According to PBE, a 2D form of tetragonal CuSe [P4/nmm, No. 129] (layer number N = 1) has a N(E) within ~0.2 eV of E$_F$ of 0.634 states/eV per atom.
At the RPBE level, the (110) tetragonal FeRu surface [P4/mmm, No. 123] (slab thickness = 3.6 Å) (remark: doubtful) shows a N(E) within ~0.2 eV of E$_F$ of 2.204 states/eV per atom.
According to r2SCAN, the (10-11) surface of hexagonal GeSb2Te4 [R-3m] (11.2 Å film) (remark: doubtful) has a N(E) within ~0.2 eV of E$_F$ of 0.333 states/eV per atom.
At the PBE level, the (010) orthorhombic ordered Hf$_{0.5}$Ti$_{0.5}$Ge surface [Amm2, No. 38] (slab thickness = 5.8 Å) shows a N(E) within ~0.2 eV of E$_F$ of 0.814 states/eV per atom.
At the PBEsol level, the (100) orthorhombic NiCu$_2$ surface [Immm, No. 71] (slab thickness = 3.7 Å) shows a N(E) within ~0.2 eV of E$_F$ of 0.700 states/eV per atom, a spin polarisation of the electronic states near the Fermi level of -38.33 % and a largest local spin magnetic moment μ$_{spin}$ of 0.539 Bohr magnetons.
According to r2SCAN, the (010) orthorhombic TiSi surface [Cmmm, No. 65] (slab thickness = 10.3 Å) has a N(E) within ~0.2 eV of E$_F$ of 0.676 states/eV per atom.
According to PBEsol, the (001) cubic Mn surface [Fm-3m, No. 225] (slab thickness = 14.0 Å) (remark: doubtful) has a N(E) within ~0.2 eV of E$_F$ of 1.582 states/eV per atom.
At the r²SCAN+D3(BJ)-ATM level, NbMoSe4 [Cm] shows a N(E) within ~0.2 eV of E$_F$ of 0.518 states/eV per atom.
According to PBE, the (100) orthorhombic PtSi surface (slab thickness = 5.6 Å) has a N(E) within ~0.2 eV of E$_F$ of 0.551 states/eV per atom.
According to optB88-vdW, monoclinic Co$_4$Pt$_2$Ni [C2/m, No. 12] has a N(E) within ~0.2 eV of E$_F$ of 1.200 states/eV per atom, a spin polarisation of the electronic states near the Fermi level of -62.52 % and a largest local spin magnetic moment μ$_{spin}$ of 1.705 Bohr magnetons.
At the PBE level, the (100) surface of Si3CGe2 [I-4m2] (5.4 Å film) (remark: doubtful: the cell's symmetry or starting geometry may have kept it from a lower structure) shows a N(E) within ~0.2 eV of E$_F$ of 0.485 states/eV per atom.
At the PBE level, PtPb [P63/mmc] shows a N(E) within ~0.2 eV of E$_F$ of 0.528 states/eV per atom and a mean carrier speed at the Fermi energy of 7.393 10⁵ m/s.
At the PBEsol level, the (110) orthorhombic PdPt$_2$Ni surface [Pmmm, No. 47] (slab thickness = 8.9 Å) shows a N(E) within ~0.2 eV of E$_F$ of 1.743 states/eV per atom, a spin polarisation of the electronic states near the Fermi level of -42.18 % and a largest local spin magnetic moment μ$_{spin}$ of 0.941 Bohr magnetons.
According to PBEsol, the (0001) hexagonal close-packed Lu surface (slab thickness = 16.4 Å) has a N(E) within ~0.2 eV of E$_F$ of 2.160 states/eV per atom.
At the WC level, orthorhombic TiNbMo$_2$ [Imm2, No. 44] shows a N(E) within ~0.2 eV of E$_F$ of 0.841 states/eV per atom and a mean carrier speed at the Fermi energy of 4.398 10⁵ m/s.
According to PBEsol, the (110) B2 CoFe surface (slab thickness = 7.9 Å) has a N(E) within ~0.2 eV of E$_F$ of 0.697 states/eV per atom, a spin polarisation of the electronic states near the Fermi level of -53.28 % and a largest local spin magnetic moment μ$_{spin}$ of 2.839 Bohr magnetons.
According to PBEsol, the (001) orthorhombic MoFe$_2$B$_4$ surface [Immm, No. 71] (slab thickness = 6.2 Å) has a N(E) within ~0.2 eV of E$_F$ of 0.577 states/eV per atom, a spin polarisation of the electronic states near the Fermi level of -26.16 % and a largest local spin magnetic moment μ$_{spin}$ of 1.450 Bohr magnetons.
According to PW91, L12 ZrIr3 [Pm-3m] has a N(E) within ~0.2 eV of E$_F$ of 0.716 states/eV per atom and a mean carrier speed at the Fermi energy of 5.020 10⁵ m/s.
At the PBEsol level, a (110)-cut slab of LiAg (slab thickness of about 13 Å) (remark: doubtful) shows a N(E) within ~0.2 eV of E$_F$ of 0.319 states/eV per atom.
According to optB88-vdW, the (111) surface of YB6 [Pm-3m] (11.8 Å film) has a N(E) within ~0.2 eV of E$_F$ of 0.103 states/eV per atom.
According to PBE, the (100) monoclinic PtNiGeSi surface [P2$_1$, No. 4] (slab thickness = 9.7 Å) has a N(E) within ~0.2 eV of E$_F$ of 0.466 states/eV per atom.
According to PBE, a (10-10)-cut slab of WN (ca. 8 Å thick, outermost tungsten exchanged for tantalum) has a N(E) within ~0.2 eV of E$_F$ of 0.668 states/eV per atom.
At the LDA level, a 2D form of trigonal TiSSe [P3m1, No. 156] (number of layers: 3) shows a N(E) within ~0.2 eV of E$_F$ of 0.254 states/eV per atom.
At the BLYP level, the (110) tetragonal Mn$_2$CoNi surface [P4/mmm, No. 123] (slab thickness = 4.0 Å) shows a N(E) within ~0.2 eV of E$_F$ of 1.310 states/eV per atom, a spin polarisation of the electronic states near the Fermi level of 34.17 % and a largest local spin magnetic moment μ$_{spin}$ of 3.343 Bohr magnetons.
According to PBEsol, the (111) cubic LuGa$_3$ surface [Pm-3m, No. 221] (slab thickness = 7.2 Å) (remark: doubtful) has a N(E) within ~0.2 eV of E$_F$ of 0.508 states/eV per atom.
At the PBE level, the (110) surface of RuZnB4 [Pmm2] (4.9 Å film) shows a N(E) within ~0.2 eV of E$_F$ of 0.275 states/eV per atom.
At the PBEsol level, the (100) tetragonal SbSe$_3$ surface [P4/mmm, No. 123] (slab thickness = 11.6 Å) shows a N(E) within ~0.2 eV of E$_F$ of 0.525 states/eV per atom.
According to RPBE, the (100) surface of RuCoNi [P21/m] (8.7 Å film) has a N(E) within ~0.2 eV of E$_F$ of 1.544 states/eV per atom, a spin polarisation of the electronic states near the Fermi level of -18.96 % and a largest local spin magnetic moment μ$_{spin}$ of 1.540 Bohr magnetons.
At the r2SCAN level, the (010) orthorhombic Ca$_2$Cu surface [Pnma, No. 62] (slab thickness = 4.1 Å) shows a N(E) within ~0.2 eV of E$_F$ of 0.736 states/eV per atom.
At the LDA level, the (100) tetragonal SrPdZnSi$_2$ surface [I-4m2, No. 119] (slab thickness = 4.3 Å) shows a N(E) within ~0.2 eV of E$_F$ of 0.448 states/eV per atom.
According to PBEsol, a (001)-cut slab of CoPtNi (approximately 13 Å in thickness, {0001}-oriented in the parent hexagonal frame, palladium in place of the outermost platinum) has a N(E) within ~0.2 eV of E$_F$ of 1.307 states/eV per atom, a spin polarisation of the electronic states near the Fermi level of -73.60 % and a largest local spin magnetic moment μ$_{spin}$ of 1.894 Bohr magnetons.
According to PBE, the (110) cubic AgCuNiSn surface [F-43m, No. 216] (slab thickness = 8.9 Å) has a N(E) within ~0.2 eV of E$_F$ of 0.458 states/eV per atom.